Simulation summary

Q: What does PBEsol+D3(BJ) give for a free-standing 2D crystal of rhombohedral In2TeSe (R3m) (thickness of 2 layers) (remark: doubtful)?
A: The electron affinity is 4.4 eV.

Task: estimate the PBEsol result for rhombohedral Cd5S3SeTe(11-20) surface (R3m) (6.4 Å thin film).
Answer: electron affinity 4.1 eV

Task: estimate the r2SCAN result for rhombohedral Tl2ClBr(11-20) surface (R-3m) (9.1 Å thin film).
Answer: electron affinity 2.4 eV

Q: What does HSE06@PBE give for a (110) slab of GaN (thickness ≈ 10 Å, In substituted for the outermost Ga)?
A: The electron affinity is 4.3 eV.

Task: estimate the HSE06@PBE result for a free-standing 2D crystal of monoclinic SnSSe (Pm) (1 monolayer).
Answer: electron affinity 5.1 eV

Task: estimate the r2SCAN result for wurtzite ZnS(10-10) surface (6.6 Å thin film).
Answer: electron affinity 3.3 eV
In experiments on ZnS (cubic, F-43m), the electron affinity is 3.9 eV (298 K).

Q: What does PBEsol give for tetragonal SnTiO4(100) surface (I-4m2) (7.7 Å thin film)?
A: The electron affinity is 4.4 eV.

Q: What does PBEsol give for a (110) slab of SnTiS4 (thickness ≈ 8 Å, indices referred to the ordered cell, Te substituted for the outermost S)?
A: The electron affinity is 5.5 eV.

Task: estimate the PBE+D3(BJ) result for a sheet of BiSb3Se2Te4 (Cm) (2 layers).
Answer: electron affinity 4.4 eV

Q: What does WC give for rhombohedral Pb2SSe(11-20) surface (R-3m) (8.5 Å thin film)?
A: The electron affinity is 3.5 eV.

Task: estimate the PBEsol result for rhombohedral AlGa3PAs3(11-20) surface (R3m) (9.9 Å thin film).
Answer: electron affinity 4.4 eV

Q: What does PBE give for cubic SnOS(001) surface (P213) (11.5 Å thin film)?
A: The electron affinity is 5.1 eV.

Task: estimate the HSEsol result for zinc blende SiGe(110) surface (6.0 Å film with H-terminated surfaces).
Answer: electron affinity 3.0 eV

Q: What does WC give for a free-standing 2D crystal of rhombohedral GeSb2Se2Te2 (R3m) (1 monolayer) (remark: doubtful)?
A: The electron affinity is 5.4 eV.

Task: estimate the PBE+D3(BJ) result for a free-standing 2D crystal of rhombohedral MoSeTe (R3m) (thickness of 4 layers) (remark: doubtful: the k-points may have missed a band edge, or a crossing of bands).
Answer: electron affinity 3.4 eV

Q: What does HSEsol give for trigonal GaInPAs(11-20) surface (P3m1) (8.1 Å thin film)?
A: The electron affinity is 3.6 eV.

Task: estimate the PBEsol result for the (11-20) surface of MgCdZnO3 (P3m1) (9.3 Å film).
Answer: electron affinity 4.5 eV

Task: estimate the PBE result for the (100) surface of HfO2 (P42/nmc) (9.0 Å film).
Answer: electron affinity 1.9 eV
As measured, HfO2 (phase not stated) has an electron affinity of 2.5 eV.

Task: estimate the r2SCAN+rVV10 result for a free-standing 2D crystal of hexagonal GaSe (P-6m2) (thickness of 2 layers).
Answer: electron affinity 3.8 eV
In experiments on GaSe (phase not stated), the electron affinity is 3.35 eV.

Q: What does HSE03 give for the (010) surface of SnGe2Te3 (Cm) (8.5 Å film)?
A: The electron affinity is 3.9 eV.

Task: estimate the HSE06@PBE result for trigonal Zn2SSe(11-20) surface (P3m1) (3.9 Å thin film).
Answer: electron affinity 3.0 eV

Task: estimate the HSE06 result for orthorhombic In3PAs2(010) surface (Imm2) (19.0 Å thin film).
Answer: electron affinity 3.9 eV

Task: estimate the PBEsol result for the (010) surface of Ta2O5 (Cmmm) (13.0 Å film).
Answer: electron affinity 4.8 eV
Experiment gives Ta2O5 (phase not stated) an electron affinity of 3.3 eV.

Q: What does HSE06 give for orthorhombic CeTh2O6(001) surface (Immm) (11.7 Å thin film)?
A: The electron affinity is 1.9 eV.